{"formula": "RuWO₅", "sg": "Amm2", "case": "(010) face, 3.9 Å film", "xc": "CHGNet 0.3.0 (machine-learned potential)", "specific surface energy [J/m^2]": 0.4}
{"formula": "ordered AlP₀.₅Sb₀.₅", "sg": "P3m1", "case": "(11-20) face, 18.4 Å film", "xc": "r2SCAN meta-GGA", "specific surface energy [J/m^2]": 0.5}
{"formula": "LiSbSe₂", "sg": "Cm", "case": "(010) face, 11.2 Å film", "xc": "DFT (PBE)", "remark": "doubtful: it includes the strain energy of another functional's geometry", "specific surface energy [J/m^2]": 0.1}
{"formula": "ordered Hf₀.₅Zr₀.₅Si", "sg": "Pmc2₁", "case": "(010) face, 15.7 Å film", "xc": "r2SCAN meta-GGA", "remark": "doubtful: it includes the strain energy of another functional's geometry", "specific surface energy [J/m^2]": 2.4}
{"formula": "SiO2", "sg": "Cc", "case": "(010) surface, 13.1 Å film", "xc": "LAK", "remark": "doubtful: it includes the strain energy of another functional's geometry", "specific surface energy [J/m^2]": 2.0, "lab value": "SiO2 (phase not stated): mean surface energy = 0.307 J/m² (silica)"}
{"formula": "HfSiO₄", "sg": "Cmmm", "case": "(010) face, 9.8 Å film", "xc": "DFT-LDA", "remark": "doubtful: it includes the strain energy of another functional's geometry", "specific surface energy [J/m^2]": 1.7}
{"formula": "CoPt", "sg": "C2/m", "case": "(001) face, 17.7 Å film", "xc": "MEAM (force field)", "specific surface energy [J/m^2]": 2.5}
{"formula": "Hf4CN3", "sg": "C2/m", "case": "(010) surface, 8.1 Å film", "xc": "r2SCAN meta-GGA", "remark": "doubtful: it includes the strain energy of another functional's geometry", "specific surface energy [J/m^2]": 3.2}
{"formula": "Ge2Sc2SeTe4", "sg": "Cm", "case": "(010) surface, 8.6 Å film", "xc": "WC", "remark": "doubtful: it includes the strain energy of another functional's geometry", "specific surface energy [J/m^2]": 0.3}
{"formula": "orthorhombic PtSi", "case": "(010) face, 5.5 Å film", "xc": "DFT (PBEsol)", "specific surface energy [J/m^2]": 1.8}
{"formula": "Ti₂VMoN₂", "sg": "Imm2", "case": "(100) face, 4.0 Å film", "xc": "r2SCAN meta-GGA", "specific surface energy [J/m^2]": 1.9}
{"formula": "PdNi₂", "sg": "P-3m1", "case": "(10-10) face, 4.6 Å film", "xc": "DFT (PBE)", "specific surface energy [J/m^2]": 1.8}
{"formula": "WTa₂", "sg": "Fmmm", "case": "(010) face, 9.2 Å film", "xc": "DFT (PBEsol)", "specific surface energy [J/m^2]": 2.8}
{"formula": "Ru₂CuAl₆", "sg": "C2/m", "case": "(100) face, 16.7 Å film", "xc": "WC", "remark": "doubtful: it includes the strain energy of another functional's geometry", "specific surface energy [J/m^2]": 1.8}
{"formula": "LaLuO₃", "sg": "P3m1", "case": "(11-20) face, 5.6 Å film", "xc": "SevenNet-l3i5 (machine-learned potential)", "specific surface energy [J/m^2]": 1.0}
{"formula": "BN", "sg": "F-43m", "case": "(110) surface, 6.4 Å film", "xc": "DFT (PBEsol)", "specific surface energy [J/m^2]": 3.2}
{"formula": "HfMoO₅", "sg": "Cm", "case": "(010) face, 7.7 Å film", "xc": "PET-MAD-S 1.6 (machine-learned potential)", "specific surface energy [J/m^2]": 0.3}
{"formula": "AuGaPAs", "sg": "R3m", "case": "(11-20) surface, 7.8 Å film", "xc": "DFT (PBEsol)", "remark": "doubtful: it includes the strain energy of another functional's geometry", "specific surface energy [J/m^2]": 0.4}
{"formula": "Cu3Au-type PtCu₃", "case": "(111) face, 10.8 Å film", "xc": "DFT (PBE)", "specific surface energy [J/m^2]": 1.4}
{"formula": "Ni₄InSb", "sg": "P-6m2", "case": "(11-20) face, 8.6 Å film", "xc": "PET-OMat-S (machine-learned potential)", "specific surface energy [J/m^2]": 1.0}
{"formula": "HfTi3N4", "sg": "C2/m", "case": "(010) surface, 6.1 Å film", "xc": "DFT (PBE)", "specific surface energy [J/m^2]": 2.7}
{"formula": "Mg₂SnSiN₄", "sg": "I-4", "case": "(100) face, 11.8 Å film", "xc": "DFT (PBEsol)", "specific surface energy [J/m^2]": 2.9}
{"formula": "Mg4ZnO5", "sg": "C2/m", "case": "(110) surface, 8.5 Å film", "xc": "rigid-ion Morse (force field)", "specific surface energy [J/m^2]": 2.3}
{"formula": "rhombohedral CdTiO₃", "case": "(10-11) face, 17.3 Å film", "xc": "DFT (PBEsol)", "specific surface energy [J/m^2]": 1.1}
{"formula": "ordered In₀.₅Ga₀.₅P", "sg": "P3m1", "case": "(11-20) face, 8.0 Å film", "xc": "DFT (PBEsol)", "specific surface energy [J/m^2]": 0.6}
{"formula": "BeO", "sg": "P42/mnm", "case": "(100) surface, 11.5 Å film", "xc": "DFT (PBEsol)", "specific surface energy [J/m^2]": 1.0}
{"formula": "Cd2SSe", "sg": "Pmn21", "case": "(100) surface, 4.2 Å film", "xc": "DFT (PBEsol)", "specific surface energy [J/m^2]": 0.3}
{"formula": "RuGe", "sg": "Pm-3m", "case": "(110) surface, 17.0 Å film", "xc": "DFT-LDA", "specific surface energy [J/m^2]": 1.6}
{"formula": "W", "sg": "Im-3m", "case": "(111) surface, 4.6 Å film", "xc": "DFT (PBE)", "remark": "doubtful: it includes the strain energy of another functional's geometry", "specific surface energy [J/m^2]": 3.6, "lab value": "W (Im-3m): mean surface energy = 2.9 J/m² (crystal-vapor)"}
{"formula": "C49 HfSi₂", "case": "(001) face, 7.3 Å film", "xc": "PET-OMAD-S (machine-learned potential)", "specific surface energy [J/m^2]": 1.7}
{"formula": "CdAl₂", "sg": "Immm", "case": "(100) face, 13.0 Å film", "xc": "DFT-LDA", "remark": "doubtful: it includes the strain energy of another functional's geometry", "specific surface energy [J/m^2]": 0.9}
{"formula": "zincblende HgSe", "sg": "F-43m", "case": "(110) face, 4.3 Å film", "xc": "r²SCAN+rVV10", "remark": "doubtful: it includes the strain energy of another functional's geometry", "specific surface energy [J/m^2]": 0.2}